At the DFT-r2SCAN level, an O atom (bonded to 1 In and 2 Zn; 3.18 Å from the defect) at an O vacancy holding two H (charge 0; as two H on metals; the missing O was bonded to 2 In and 1 Ga; nearest metals In at 1.8 Å, Ga at 2.0 Å, In at 2.9 Å, Zn at 3.1 Å and In at 3.3 Å) in non-crystalline In–Ga–Zn oxide with [In]:[Ga]:[Zn] = 3:1:1 (remark: such values missed their lab check; a learned potential made the glass; includes a lasting rearrangement of the glass) shows a ¹⁷O quadrupole coupling constant (C_Q) of 5.53 MHz and an EFG asymmetry parameter η of 0.43.
According to PBEsol on HSE06 geometries, La substituting for Hf complexed with C substituting for O (La(Hf)–C(O)) in ordered Hf0.5Zr0.5O2 [Pc] (polar orthorhombic phase, Hf and Zr in alternate (001) planes, charge 0, spin 1/2, on the O site with 2 Hf and 2 Zr at a mean 2.19 Å, about C1 symmetry, nucleus: Zr with 7 O at 2.00 to 2.58 Å and 1 C at 2.15 Å, 2.15 Å from the atom with the most spin) (remark: this charge is never the stable one; the isotropic part is numerically unsure by about 3 MHz; the isotropic part lacks core polarization) has an isotropic component of the ⁹¹Zr hyperfine tensor of 8.56 MHz.
At the DFT-r2SCAN level, an O atom (bonded to 1 In and 3 Zn at 1.89 to 2.12 Å) in amorphous InZnO_x (In/Zn = 1/2) (defect-free quenched configuration #7) (remark: such values missed their lab check; a learned potential made the glass) shows a ¹⁷O quadrupole coupling constant (C_Q) of -1.00 MHz and an EFG asymmetry parameter η of 0.74.
According to HSE06//r2SCAN+rVV10, the removal of one surface atom as GaF3(g) on F-adsorbed GaAs(110) (θ = 8.9 F/nm², initially adsorbate-free surface) (1.35 nm² supercell) (remark: not checked against measurements; a rebuilt layer, which a real surface needn't reach; an upper bound) has a removal energy of the most easily removed site found, with surface species providing any ligands of 1.95 eV.